## MnSeTe (space group P3m1, trigonal), 2D sheet, 3-layer-thick film
rVV10 results
remark: doubtful
E_MCA (positive: easy axis, negative: easy plane): 0.353 meV/atom

## Ga₄Ti₂La(100) (space group I4/mmm, tetragonal), film 3.4 angstroms in thickness
r²SCAN results
mean nearest-neighbor separation: 2.620 angstrom
film thickness (nucleus to nucleus): 2.601 angstrom
shortest interatomic contact: 2.321 angstrom

## Ni4Cu (space group I4/m)
HSE12s results
remark: doubtful: the cells may be in different spin or electronic states, so their differences needn't come from the stated change
net spin moment: 0.8 μB per atom

## Pt₂SSe₃ (space group Cm, monoclinic), 2D sheet, 2-layer-thick film
HSEsol results
remark: doubtful: this k-mesh is coarse for a metal
electron affinity: 4.8 eV

## In₂NbTa₂S₆ (space group C2, monoclinic), neutral S self-interstitial, simulation box of 33 atoms
r²SCAN results
density of electronic states g(E) within roughly 0.4 eV on either side of the Fermi level: 0.283 states/eV per atom

## In₅NiCo₄(110) (space group P4/mmm, tetragonal), film 6.5 angstroms in thickness
HSE06 results
net spin moment: 0.7 μB per atom

## AuLa₃S₆(110) (space group P1̄, triclinic), film 7.1 angstroms in thickness
r²SCAN results
electron affinity: 4.4 eV

## SrPtZn (space group P-6m2), (11-20) surface, 8.6 Å film
r²SCAN+rVV10 results
remark: doubtful
density of electronic states g(E) within roughly 0.2 eV on either side of the Fermi level: 0.423 states/eV per atom

## Ga₂CuInO₄ (space group P1̄, triclinic), Br substitutional on O (site 2 of 4), 1-in-16 replacement
BEEF-vdW results
remark: doubtful: it includes the strain energy of another functional's geometry
substitution energy: 1.9 eV

## Hf4AlC2Se (space group P-6m2), (11-20) surface, 6.6 Å film
r²SCAN+SOC results
remark: doubtful: it includes the strain energy of another functional's geometry
surface energy per unit area: 2.2 J/m²

## AuAgMg₂O₄ (space group Cmmm, orthorhombic)
PBEsol results
remark: doubtful: two programs disagree under PBEsol
mixing energy relative to MgAgO₂ and MgAuO₂ in the Cmmm structure: 10.10 meV/atom

## PbMo₃O₈ (space group Immm, orthorhombic)
PBEsol results
remark: doubtful
atomic volume: 12 Å³/atom

## BiAuSrSe₃ (space group P2₁/m, monoclinic), neutral antisite Sr on the Bi sublattice, 24-atom supercell, elemental reference states
rev-vdW-DF2 results
remark: doubtful: it includes the strain energy of another functional's geometry
defect formation energy: -2.5 eV

## chalcopyrite copper indium sulfide, B substitutional on Cu, 1-in-8 replacement
PBEsol results
computed energy of the lowest unoccupied state relative to the highest occupied state: 0.000 eV

## SnNi₂Zr (space group P6₃/mmc, hexagonal)
LDA results
remark: doubtful: it includes the strain energy of another functional's geometry
ΔE_f: -0.5 eV atom⁻¹

## La2Pd4ZnAl3 (space group C222), Y substituting for La, 1 in 8
r²SCAN results
unit-cell edge length a: 6.053 angstrom
length of lattice vector b: 6.422 angstrom
c-axis length: 10.04 angstrom
⟨d⟩ from the doped site to its 18 NNs: 3.371 angstrom
change in average atomic volume: -0.859 %

## SrAl, (10-10) film, about 12 Å thick, with In for the outermost Al
PBEsol results
vacuum work function: 3.0 eV

## barium pyrovanadate (Ba₂V₂O₇) (space group C2/m, monoclinic), Y substitutional on Ba, 16.7% Y substitution
r²SCAN results
unit-cell edge length a: 7.868 angstrom
length of lattice vector b: 9.840 angstrom
c-axis length: 4.997 angstrom
⟨d⟩ from the doped site to its 6 NNs: 2.269 angstrom
change in average atomic volume: -5.554 %

## Pt2Ni4Al5Ga (space group I4mm), far pair
WC results
remark: doubtful: it includes the strain energy of another functional's geometry
binding energy E_b of the defect pair (negative for attraction): 0.170 eV

## InGaN2 (space group R3m), neutral In-on-Ga antisite, 28-atom cell
r²SCAN results
average outward movement of the atoms coordinating the defect site: 0.162 angstrom
maximum host-atom displacement Δr_max: 0.162 angstrom

## rock-salt ytterbium arsenide, La substitutional on Yb, 1-in-16 replacement
SOGGA results
density of electronic states g(E) within roughly 0.4 eV on either side of the Fermi level: 0.122 states/eV per atom

## Ga₄AlN₃As₂ (space group P1, triclinic)
r²SCAN results
ΔE_f: -0.5 eV atom⁻¹

## Ti₂WNbO₈ (space group Cmm2, orthorhombic), neutral missing Ti atom (site 1 of 2), simulation box of 24 atoms
r²SCAN results
remark: doubtful: the average over energy may be far from the value at the Fermi level itself, and can even change the other way
density of electronic states g(E) within roughly 0.4 eV on either side of the Fermi level: 0.229 states/eV per atom

## Al₈Co₄Sc (space group Immm, orthorhombic), Cd substitutional on Al (next to 5 Al, 4 Co and 1 Sc), 1-in-16 replacement
PBEsol results
remark: doubtful: it relaxed to a cell whose proportions differ from the given one's by over 8%
substitution energy: 1.2 eV

## Cu2NbVO6 (space group R3)
AM05 results
electron band mass: 1.98 mₑ

## SnCoMn₂ (space group F4̄3m, cubic), Ni substitutional on Mn (next to 4 Co and 4 Mn), 1-in-16 replacement
HSE03 results
density of electronic states g(E) within roughly 0.4 eV on either side of the Fermi level: 0.266 states/eV per atom
degree of spin polarisation around E_F: 1.07 %
total spin moment per cell: 68.71 μ_B
largest single-site spin moment (m_max): 3.920 μ_B

## dihafnium silicide (Hf₂Si) (space group P6̄2m, hexagonal), (101̄0) surface plane, film 18.8 angstroms in thickness
HSEsol results
remark: doubtful: it includes the strain energy of another functional's geometry
surface energy per unit area: 2.5 J/m²

## CuCs₂As (space group Cmcm, orthorhombic)
r²SCAN results
electron band mass: 0.43 mₑ

## Ti5SiO12 (space group P1)
optB88-vdW results
computed band gap: 3.5 eV

## Al₂Ga₂InP₅(010) (space group Cm, monoclinic), film 5.9 angstroms in thickness
HISS results
electron affinity: 4.8 eV

## VMoS₃Se (space group Cm, monoclinic), 2D sheet, 2-layer-thick film
r²SCAN+D3(BJ)+SOC results
remark: doubtful
vacuum work function: 6.1 eV

## Hg₂Cd₃SeTe₄(100) (space group Imm2, orthorhombic), film 9.1 angstroms in thickness
vdW-DF3-opt2 results
computed band gap: 0.8 eV